First-principles data

BaMoN2 [P4/nmm]; DFT (PBEsol); calculated band-gap energy 0.00 eV
ordered Ga0.5Al0.5As0.75Sb0.25 [Amm2]; DD-PBE0; calculated band-gap energy 0.63 eV
Ti4N4At3Br [Fmm2]; optB88-vdW; calculated band-gap energy 0.00 eV
ThTlInF6 [P-6], +3% biaxial strain in the (0001) plane, other dimensions held; r2SCAN meta-GGA; calculated band-gap energy 2.93 eV
CdNbPt2 [P4/mmm]; M06-SX; calculated band-gap energy 0.00 eV
V6WSi [Pm-3]; HSE12; calculated band-gap energy 0.00 eV
B1 aluminum nitride, at 15 GPa; MGGAC; calculated band-gap energy 6.33 eV; vs lab value: AlN (wurtzite, P63mc) at ambient pressure: band gap = 6.28 eV (300 K)
Al5N2P2As [Imm2]; HSE06 hybrid DFT; calculated band-gap energy 1.83 eV
ordered ZnSe0.6S0.2Te0.2 [Cm], +2% biaxial strain in the (001) plane; DFT (PBEsol); calculated band-gap energy 0.97 eV
MgCdZn2Te3Se [Cm]; HSE06 hybrid DFT; calculated band-gap energy 2.07 eV
Sc4TiVNi6 [C2/m]; r2SCAN meta-GGA; calculated band-gap energy 0.00 eV
KRbSe [F-43m]; DD-RSH-CAM; calculated band-gap energy 3.93 eV
B3NP2 [Imm2], -1.5% uniaxial strain along [010]; HSE06 hybrid DFT; calculated band-gap energy 1.64 eV
Ga3BN2P2 [P-4m2]; BEEF-vdW; calculated band-gap energy 0.26 eV
Pt2PdSn [Pmmm], on the lattice of Pt2PdAl; r2SCAN+SOC; calculated band-gap energy 0.00 eV
lithium antimonide [Immm]; HSE06@PBE; calculated band-gap energy 1.20 eV; vs lab value: Li3Sb (α, Na3As type, P63/mmc): band gap = 1.0 eV (thermal gap, approximate)
BeCdSi2P4 [I-4]; PBEsol+D3(BJ); calculated band-gap energy 1.33 eV
ordered AlAs0.4P0.6 [R3m]; optB88-vdW; calculated band-gap energy 1.39 eV
MoTaC2 [P63/mmc]; HSE06 hybrid DFT; calculated band-gap energy 0.00 eV
TaNi2In [Fm-3m]; MN12-SX; calculated band-gap energy 0.00 eV
Cs2Pd3Se4 [Fmmm]; DD-r2SCANH; calculated band-gap energy 2.10 eV
ordered In0.25Al0.75P0.5Sb0.5 [P-4m2]; LAK; calculated band-gap energy 1.54 eV
barium aluminum tantalate [Fm-3m]; GW (G0W0@r2SCAN); calculated band-gap energy 5.46 eV
MgS [P42/mnm]; DSH; calculated band-gap energy 5.46 eV
ordered Ba0.5Sr0.5PbO2 [P4/mmm]; HSE06 hybrid DFT; calculated band-gap energy 0.91 eV
SrPbFeTaO6 [F-43m]; DFT (PBEsol) (remark: not the ground state); calculated band-gap energy 0.00 eV
Hf3Sn [P6_3/mmc]; HSE06 hybrid DFT; calculated band-gap energy 0.00 eV
KIF2 [P6_3/mmc]; HSE06 hybrid DFT; calculated band-gap energy 3.06 eV
Gd3CuO6 [P-1]; DFT (PBEsol); calculated band-gap energy 0.34 eV
ordered Hg0.8Zn0.2S0.2Se0.8 [R3m], on the lattice of Cd4ZnSSe4; PBE0; calculated band-gap energy 0.76 eV
GeSn [Pmna]; DFT (PBEsol); calculated band-gap energy 0.00 eV
CoIn4 [Pm-3m]; PBEsol+DMFT; calculated band-gap energy 0.00 eV